Computed values

At the GGA-PBEsol level, GaInAu2Te4 (space group I-42m, No. 121) (fixed Ag2InGaTe4 cell) shows a compression modulus of 50 GPa.
At the GGA-PBEsol level, Ni2CoMo2Si4 (space group P3m1, No. 156) shows a compression modulus of 192 GPa.
According to PET-OMAD-S (machine-learned potential), MoZr4N4 (space group I4/m, No. 87) has a compression modulus of 217 GPa.
At the PET-OMat-S (machine-learned potential) level, AlGa3N2P2 (space group Pm, No. 6) shows a compression modulus of 103 GPa.
At the PET-MAD-S 1.6 (machine-learned potential) level, ZnCu2GeSTe3 (space group Amm2, No. 38) shows a compression modulus of 55 GPa.
According to PET-OMat-S (machine-learned potential), Cu5Ir2Ni (space group Pmmm, No. 47) has a compression modulus of 191 GPa.
At the PET-OMat-S (machine-learned potential) level, TaV2TiC4 (space group P2/m, No. 10) shows a compression modulus of 280 GPa.
At the HSE06 level, CdBaO2 (space group P4/mmm, No. 123) shows a compression modulus of 93 GPa.
At the HSE06 level, GaHgAg6 (space group P4/mmm, No. 123) shows a compression modulus of 84 GPa.
At the MACE-MPA-0 (machine-learned potential) level, AlTi3Pt3Co (space group C222, No. 21) shows a compression modulus of 169 GPa.
At the r²SCAN level, TaCu (space group P21/m) shows a compression modulus of 187 GPa.
At the PET-OMat-S (machine-learned potential) level, Ga4Ir3Fe (space group Im-3m, No. 229) shows a compression modulus of 207 GPa.
At the PET-OMat-S (machine-learned potential) level, Co2ZrSb (space group P6_3/mmc, No. 194) shows a compression modulus of 158 GPa.
According to BEEF-vdW, KBa2O6I (space group Fm-3m) has a compression modulus of 69 GPa.
At the LDA level, NpP (space group Fm-3m) shows a compression modulus of 108 GPa.
According to PET-MAD-S 1.6 (machine-learned potential), RaSrSTe (space group Cm) has a compression modulus of 39 GPa.
According to MACE-MPA-0 (machine-learned potential), Pb2CN2Cl2 (space group C2/m, No. 12) (remark: doubtful: it relaxed to a cell whose proportions differ from the given one's by over 8%) has a compression modulus of 25 GPa.
According to PET-OMAD-S (machine-learned potential), BiAgNa2S4 (space group P-42c, No. 112) (P-4-ordered, unlike-pair fraction 67%) has a compression modulus of 31 GPa.
At the GGA-PBEsol level, IrMgF6 (space group R-3, No. 148) shows a compression modulus of 24 GPa.
At the SG4 level, InZn2AgSe4 (space group Pm, No. 6) shows a compression modulus of 57 GPa.
According to r²SCAN, BaRhO6Cl (space group P312) has a compression modulus of 104 GPa.
According to r²SCAN, Mo5NbTa6 (space group Immm, No. 71) has a compression modulus of 229 GPa.
According to PET-OMAD-S (machine-learned potential), MoNb6 (space group R-3, No. 148) has a compression modulus of 160 GPa.
At the SevenNet-0 (machine-learned potential) level, GaInCuTe4 (space group P222, No. 16) (remark: doubtful: it relaxed to a cell whose proportions differ from the given one's by over 8%) shows a compression modulus of 29 GPa.